GGA-PBEsol run on cubic Zn₄Li₄As₃P (P4̄3m) finished: mean atomic volume = 16.5 Å³ per atom
GGA-PBEsol run on PtTaS₃Se, ultrathin sheet finished: DOS near EF (about ±0.4 eV) = 0.464 states/eV per atom
r²SCAN run on Sn2GeSiO8 (Cmmm) finished: theoretical largest spacing between adjacent energy levels near the Fermi level = 2.258 eV, theoretical energy gap between occupied and unoccupied states = 2.258 eV
GGA-PBE run on orthorhombic AlGaInAs₃(010) (Imm2), 4.2 Å film finished: EA = 3.86 eV
PET-OMat-S+D3(BJ) (machine-learned potential) run on rhombohedral TiBaO₃ (R3m), neutral Va_Ba, under -1.6% of biaxial strain in the (0001) plane, 35-atom cell, from the pure elements finished: energy of formation = 8.92 eV
PET-OMAD-S (machine-learned potential) run on rhombohedral AlScN₂ (R3̄m), Sn_Al, 1 in 7 finished: substitution energy = 3.80 eV
GGA-PBEsol run on Ti2NbN3 (C2/m) finished: DOS near EF (about ±0.4 eV) = 0.436 states/eV per atom
LDA run on 2H-WSSe finished: hole conductivity effective mass (directional harmonic mean) = 0.728 mₑ
optB86b-vdW run on trigonal MoSTe (P3̄m1), ultrathin sheet, 5 layers (remark: doubtful) finished: valence band maximum below the vacuum level = 3.81 eV
GGA-PBE run on hexagonal In₂SrP₂(112̄0) (P6₃/mmc), 6.2 Å film finished: work function = 3.96 eV
revPBE run on rhombohedral ZrHfC₂ (R3̄m) finished: DOS near EF (about ±0.4 eV) = 0.138 states/eV per atom
MACE-MPA-0 (machine-learned potential) run on MgZn3O4 (Pm-3m) finished: E_form = -1.79 eV atom⁻¹
r²SCAN run on tetragonal Co₂LaGe₂(101) (I4/mmm), 3.8 Å film finished: work function = 4.32 eV
r²SCAN run on cubic K2PtBr6 (Fm-3m), (111) surface, 12.2 Å film finished: EA = 4.97 eV
GGA-PBEsol run on orthorhombic Hg₂K (Imma), neutral Va_Hg, 24-atom cell, K-rich finished: energy of formation = 0.12 eV
GGA-PBEsol run on rhombohedral AlGa₄N₃P₂ (R3m) finished: wavenumber of the lowest-lying optical phonon at the Brillouin zone centre (negative if imaginary) = 61.80 1/cm